Simulation summary

Ba3S4Sn (Pmm2, no. 25), under 4 GPa pressure | hybrid DFT (HSE06) | computed E_g: 1.38 eV
AlAsNi (F-43m, no. 216) | DFT-PBEsol | computed E_g: 0.00 eV
antiperovskite BiMg3N | PBEsol0 | computed E_g: 1.92 eV
MgZn7SSe7 (P3m1) | PBEsol+U | computed E_g: 1.54 eV
paramontroseite O2V (Pnma, no. 62), (001) biaxial strain, ε = +1% | hybrid DFT (HSE06) (remark: doubtful) | computed E_g: 1.20 eV; vs measured: unstrained O2V (monoclinic M1, P21/c): band gap 0.7 eV (approximate, insulating phase below 68 C)
O4Pb2Sn (P1, no. 1) | DFT (LDA) | computed E_g: 1.96 eV
Au2CuIn (P4/mmm, no. 123) | PBEsol+SOC | computed E_g: 0.00 eV
GaLa2NiO6 (R-3, no. 148) | hybrid DFT (HSE06) (remark: doubtful: the run may have ended in a false, metastable or unconverged electronic or spin state) | computed E_g: 0.00 eV
KNb2O6Rb (R3m, no. 160) | hybrid DFT (HSE06) | computed E_g: 3.86 eV
Al4CN2O (I-42m) | DFT (r2SCAN) | computed E_g: 2.46 eV
Ca2Rh3Sb (R-3m, no. 166), with the lattice vectors of Ca2Rh3As | hybrid DFT (HSE06) | computed E_g: 0.00 eV
NaLi2AuI4 (I-42m) | WC | computed E_g: 2.55 eV
In4Pt (Pm-3m, no. 221) | SOGGA | computed E_g: 0.00 eV
YNiB2 (Amm2) | rev-vdW-DF2 | computed E_g: 0.00 eV
GeMg4Rh2Sn (P-6m2, no. 187) | HSE12 | computed E_g: 0.00 eV
GaI3Na2 (Immm, no. 71) | hybrid DFT (HSE06) | computed E_g: 3.25 eV
KO6Rb (C2/m, no. 12) | AM05 | computed E_g: 0.00 eV
Sn3Ge2S10 (P-3m1) | DSH | computed E_g: 1.81 eV
Zr3TiS8 (R-3m) | r²SCANh | computed E_g: 0.89 eV
InN2Sc (P4mm, no. 99) | M06-SX | computed E_g: 1.75 eV
Au2BaInS4 (I222, no. 23) | hybrid DFT (HSE06) | computed E_g: 0.00 eV
CsO (Cmce) | DFT-PBEsol | computed E_g: 1.92 eV
AsBeK2PRb2 (R3m, no. 160), uniaxial strain ε = -1% along [11-20] | r²SCAN0 | computed E_g: 2.34 eV
SbSc2Te (R3m, no. 160) | DFT-PBEsol | computed E_g: 0.00 eV